Simulation summary

Calculations on Ag$_{2}$IrWO$_{6}$ (P$\bar{1}$) with r2SCAN yield a net moment of 0.00 μB/atom.
With r2SCAN, we obtain for Sr3Nb2CS4 (P2/m) a net moment of 0.00 μB/atom.
Calculations on In$_{3}$C$_{2}$ (Pmma) with r2SCAN yield a net moment of 0.00 μB/atom.
Calculations on ZrSn2Se6 (P-3m1) with r2SCAN+rVV10 yield a net moment of 0.00 μB/atom.
With r2SCAN, we obtain for RuAl$_{2}$Si (R3m) a net moment of 0.00 μB/atom.
Calculations on AgNbO$_{3}$ (Fd$\bar{3}$m) with r2SCAN yield a net moment of 0.00 μB/atom.
Calculations on Mg$_{3}$HfO$_{5}$ (P2$_{1}$/c) with r2SCAN yield a net moment of 0.00 μB/atom.
With r2SCAN, we obtain for GeTaO$_{4}$ (C2/c) a net moment of 0.00 μB/atom.
Calculations on Ni$_{2}$GeS$_{4}$ (Fd$\bar{3}$m) with r2SCAN+rVV10 yield a net moment of 0.00 μB/atom.
Calculations on CrNb$_{2}$O$_{3}$ (P4/mmm) with r2SCAN yield a net moment of 0.00 μB/atom.
With r2SCAN, we obtain for YAuRu$_{2}$O$_{6}$ (Cmcm) a net moment of 0.00 μB/atom.
Calculations on Ni$_{2}$TiSiO$_{6}$ (P2$_{1}$/c) with r2SCAN+U yield a net moment of 0.00 μB/atom.
With r2SCAN, we obtain for fluorite-type CoSi2 (Fm-3m) a net moment of 0.00 μB/atom.
Calculations on Zr3AlB8 (P6/mmm) with r2SCAN yield a net moment of 0.00 μB/atom.
With r2SCAN, we obtain for TaRe$_{2}$C$_{2}$ (P$\bar{3}$m1) a net moment of 0.00 μB/atom.
Calculations on YTi4N5 (P1) with r2SCAN yield a net moment of 0.00 μB/atom.
With r2SCANh, we obtain for MgCN$_{2}$ (R$\bar{3}$m) a net moment of 0.00 μB/atom.
Calculations on AlO(NO$_{3}$) (Pnma) with r2SCAN yield a net moment of 0.00 μB/atom.
With r2SCAN+rVV10, we obtain for MgPd$_{5}$P$_{4}$ (P2$_{1}$/c) a net moment of 0.00 μB/atom.
Calculations on CaAg$_{2}$WS$_{4}$ (P3) with r2SCAN yield a net moment of 0.00 μB/atom.
Calculations on Bi$_{2}$CuInO$_{6}$ (P$\bar{1}$) with r2SCAN+rVV10 yield a net moment of 0.00 μB/atom.
Calculations on LaCF (C2/m) with r2SCAN+rVV10 yield a net moment of 0.00 μB/atom.
With r2SCAN+rVV10, we obtain for BaYCuO$_{3}$ (Pbcm) a net moment of 0.00 μB/atom.
Calculations on tetragonal MnFeAs (P4/nmm) with r2SCAN (remark: the magnetic order is undecided) yield a net moment of 0.93 μB/atom.